DFT results

crystal & space group & system & method & remark & workfunction [eV] \\
\hline
Ca₅Pd₂ & C2/c, no. 15 & (001) face, 3.8 Å film & HSE06 & - & 2.67 \\
Fe₃N₂ & Pnma, no. 62 & (100) face, 11.4 Å film & PBEsol & doubtful & 4.46 \\
Y₃CBi & P4/mbm, no. 127 & (100) face, 3.4 Å film & PBEsol & - & 2.75 \\
Ti₂As & Pnma, no. 62 & (001) face, 8.1 Å film & PBEsol & - & 4.07 \\
Y₂NiZn & - & film, in (110) orientation,, about 10 Å thick & r2SCAN & - & 3.26 \\
YIrSn & Pnma, no. 62 & (001) face, 4.0 Å film & HSE06 & - & 3.12 \\
Rh₄InSe₈ & F-43m, no. 216 & (001) face, 5.3 Å film & HSE06 & - & 5.34 \\
Th₂NSbO & I-4m2, no. 119 & (100) face, 10.0 Å film & r2SCAN & - & 2.91 \\
LaY₂RhPd₂Sn₃ & Amm2, no. 38 & (010) face, 6.5 Å film & AM05 & - & 2.78 \\
Fe₃As & Pm-3m, no. 221 & (111) face, 6.2 Å film & LDA & - & 4.88 \\
scandium polonide & P6₃/mmc, no. 194 & (11-20) face, 6.0 Å film & BEEF-vdW & - & 3.61 \\
Pt4Ni3Sn & I4/mmm & (100) surface, 9.7 Å film & HSE06 & doubtful & 4.69 \\
YCo₂BGe & I4mm, no. 107 & (100) face, 7.4 Å film & optB88-vdW & - & 3.53 \\
Au₃In₂Sn & - & film, in (010) orientation,, about 8 Å thick (on the ordered crystal's own axes), with Bi for the outermost In & PBEsol & - & 4.14 \\
Ga₃NPSb & Imm2, no. 44 & (100) face, 7.3 Å film & r2SCAN & - & 4.48 \\
CaCuAl & Pnma & (100) surface, 10.5 Å film & GAM & - & 3.74 \\